First-principles data

## TiS$_{2}$ (I-42d, no. 122), (110) slab, 5.7 Å thick film
DFT (PBEsol) results
computed band gap: 1.00 eV
experiment: bulk TiS2 (1T, P-3m1): band gap = 0.17 eV

## WMoS2Te2 (Cm), sheet, 2 layers
HSE06@PBE results
ionization energy: 5.10 eV

## FeNi, film with its surfaces parallel to the (110) planes, around 9 Å thick, {100} surface in the parent cubic setting, substitutional Mn on the outermost Fe sites
DFT (PBE) results
work function: 4.38 eV

## zinc blende SiGe, (110) slab, 7.9 Å slab, dangling bonds saturated with H
PW91 results
electron affinity: 3.27 eV

## In₂GaAlO₆ (P6̄m2), neutral vacant O site (Va_O) (next to 3 Ga), 30-atom cell, from the pure elements
MACE-MPA-0 (machine-learned potential) results
formation energy: 4.62 eV

## PdRb$_{2}$Te$_{2}$ (Immm, no. 71), (100) slab, 6.0 Å thick film
DFT-LDA results
surface energy: 0.63 J/m2

## Sn$_{2}$CdMgO$_{6}$ (R3, no. 146), indium incorporated on the tin sublattice (InSn) (site 2 of 2), with 25% indium
RPBE results
remark: doubtful
net spin moment of the cell: 1 μB
largest spin moment on one atom: 0.132 μB

## In$_{2}$PAs (I-42d, no. 122)
MACE-MPA-0 (machine-learned potential) results
bulk modulus: 62 GPa

## Hf3TiC2N2 (P4mm), (110) surface, 9.1 Å film
vdW-DF-C09 results
density of states within about 0.2 eV of the Fermi level: 0.197 states/eV per atom

## PtCu2 (P-3m1)
EAM (force field) results
volume: 12.4 Å³/atom

## Sn$_{2}$Mg$_{2}$As$_{3}$ (R3m, no. 160)
DFT (PBE) results
volume: 24.0 Å³/atom

## M-type LuTaO4 (C2/c), W substituting for Ta, 1 in 4
DFT (PBEsol) results
net spin moment of the cell: 0.999 μB
largest spin moment on one atom: 0.693 μB